At the ωB97X-D3(BJ) level, the transition state of the gas-phase reaction Ru(EtCp)(dmpd) + C6H5OH → Ru(OC6H5)(EtCp) + Hdmpd (singlet path; second reactant: a molecular model of a phenolic hydroxyl; surface modeled: an oxidised carbon mask, or a resist; Hdmpd: 2,4-dimethyl-1,3-pentadiene, dmpd: 2,4-dimethylpentadienyl) shows a bond-breaking Ru···C distance of 2.12 Å, a breaking-bond Ru-C MBO of 1.93, a bond-breaking H···O distance of 1.19 Å, a breaking-bond H-O MBO of 0.44, a length of the forming Ru–O bond of 2.12 Å and a Ru–O Mayer bond order (forming bond) of 0.28.

According to r2SCAN+rVV10, C₂H₆ adsorbed on the clean m-ZrO₂(1̄11) surface (non-dissociative adsorption, θ = 0.75 nm⁻²) has a length of the shortest adsorbate-to-surface H-Zr bond of 2.66 Å, a maximum adsorption-induced C–H bond length change of 0.007 Å and a largest C-C bond length change upon adsorption of -0.003 Å.

At the HSE06 ΔSCF level, an N atom (bonded to 3 Si at 1.71 to 1.77 Å; 1.7 Å from the defect's centre; 5.0 Å into the amorphous Si3N4 from the interface) at a Si dangling bond (backed by three N) (charge +1; 6.4 Å into the amorphous Si3N4 from the interface) in a stack of SiO₂/Si₃N₄ (remark: atoms' shifts narrowly missed their lab check; one small model of the interface) shows a N 1s binding energy shift relative to the average inside the defect-free amorphous Si₃N₄ of 1.11 eV.

At the transition-state theory on optB88-vdW//r2SCAN+rVV10 level, the reaction Hf(NMe2)4 → C8H23HfN4* + H* (by C-H scission; Hf(NMe2)4 = tetrakis(dimethylamido)hafnium) at a full inhibitor layer of butylphosphonic acid (bound by BuPO3H2 → PC4H10O3* + H*; 3.8 per nm²), less one molecule per cell, on clean C54-TiSi₂(001) (A = 1.57 nm², P = 10 Pa) (remark: not checked against measurements; the slab has a lower form; with estimated vibrations) shows a decadic logarithm of the rate coefficient in s⁻¹ for reaction out of the adsorbed state at 250 °C of -2.2.